1. α-quartz silicon(IV) oxide in P3221, trigonal, F_O-C_Si complex, charge 0, spin 1/2, about C1 symmetry, nucleus: O with 1 C at 1.34 Å and 1 Si at 1.60 Å, 1.34 Å from the atom with the most spin: r2SCAN on HSE06 geometries (remark: in a test radical the isotropic part was over 25% off the all-electron value) isotropic part of the ¹⁷O hyperfine tensor -49.6 MHz, anisotropic part b of the ¹⁷O hyperfine interaction (A∥ = a_iso + 2b) -15.5 MHz
2. C2H2* → CHC* + H* on Rh(111) precovered with 4.0 CH3C/nm², surface cell area 1.01 nm²: r2SCAN+rVV10//rev-vdW-DF2 (remark: not checked against measurements; the slab's lower magnetic state isn't used) reaction energy with each species adsorbed separately 0.21 eV
3. polar orthorhombic (Pca21) HfO2 with La on 6.25% of the cation sites and Ta on 6.25% of the cation sites, stress-free, one quasi-random Hf28La2Ta2O64 cell, single domain, axis 1 the long one and 3 along the polarization as counted from fluorite: HSE06 hybrid DFT (remark: not checked against measurements) elastic constant C11 334 GPa, elastic constant C22 402 GPa, elastic constant C33 390 GPa, elastic constant C23 133 GPa, elastic constant C13 98 GPa, elastic constant C12 132 GPa
4. a-InGaZnO4 (low density, 4.75 g/cc), Ga atom (neighbours O at 1.84, 1.85 and 1.86 Å; H at 1.59 Å; nearest metal Zn at 2.88 Å; 1.59 Å from the defect) at an O vacancy holding one H (charge -1; as H on metal; the missing O was bonded to 1 In and 2 Ga; nearest metals Ga at 1.6 Å, Ga at 1.8 Å, In at 2.3 Å, Zn at 3.2 Å and Zn at 3.2 Å): LAK ΔSCF on r2SCAN geometries (remark: not checked against measurements; a learned potential made the glass; metals trap two of the electrons, and in HSE06 such forms are almost never as stable as charge +1; without the cell's charged background, about 0.2 eV higher per unit of positive charge) Ga 2p core-level shift (CLS) from the mean Ga binding energy in the pristine film -0.28 eV
5. WN in Pm-3m, F migration by the interstitial mechanism, at rest F takes a site of N and pushes that atom out, under 1 bar of F2, as if the solution stayed dilute and no compound formed: RPBE + harmonic transition-state theory on rescaled r2SCAN geometries and vibrations (remark: not checked against measurements; the lowest interstitial has a host atom off its site, which may take a high barrier to reach; in the undisturbed crystal it would dissolve less, bind to vacancies much more strongly and perhaps move faster; a lower path may have been missed; reaching this path from the most stable site may cost more) log₁₀ of the permeability Φ (atoms m⁻¹ s⁻¹) at 800 °C -0.7
6. CoSi2 (cobalt disilicide) in Fm-3m, cubic, CaF2 prototype, tensile axis ∥ [100], constant hydrostatic P = 8 GPa, other σij relaxed, σ = ε = 0 under pressure alone: r2SCAN meta-GGA (remark: run without spin, though a magnetic state lies lower at the highest stress; past the first instability in r2SCAN) strain enthalpy at 45% tensile strain 740.5 meV atom⁻¹, strain enthalpy at 47.5% tensile strain 813.4 meV atom⁻¹, strain enthalpy at 50% tensile strain 887.5 meV atom⁻¹, strain enthalpy at 52.5% tensile strain 962.7 meV atom⁻¹, strain enthalpy at 55% tensile strain 1038.6 meV atom⁻¹, strain enthalpy at 57.5% tensile strain 1114.8 meV atom⁻¹
7. diamond cubic elemental silicon, C_Si, μi = μi(pure element) for every species: r2SCAN with HSE06 band edges (remark: not checked against measurements) defect formation enthalpy with the Fermi energy at midgap 1.59 eV, favoured charge state with the Fermi energy at the middle of the band gap 0.00 e
8. clean tungsten (110) surface, reaction [C2H5O]* + Mo(CO)6 → [C2H5O]Mo(CO)5* + CO at a full inhibitor layer of ethanol (bound by EtOH → C2H5O* + ½ H2; 6.7 per nm²), 1.48 nm² supercell: optB88-vdW//r2SCAN+rVV10 (remark: not checked against measurements; from a constrained structure, not a true saddle) energy of the transition state with respect to the separated reactants 4.43 eV, activation barrier relative to the adsorbed state 4.97 eV